Calculated properties

compound & case & method & remark & BE(Ru 3d5/2) relative to the Fermi edge with single-line experimental calibration [eV] & Ru 3d5/2 binding energy shift relative to the substrate peak [eV] \\
\hline
(2×2)-O/Ru(0001) (0.25 ML, hcp hollow) & surface Ru atom (bonded to O and 9 Ru, and to O and Ru of the adsorbate; 1.0 Å below the adsorbate-free surface's top heavy atom; one of 2 alike) beside reacted RuO4 (split into O2Ru (on Ru) and 2 × O (on Ru)), θ = 0.99 nm⁻² & RPBE ΔSCF on r²SCAN+rVV10 geometries & its lab check passed, but had no case like this; other products may be lower & 280.43 & 0.44 \\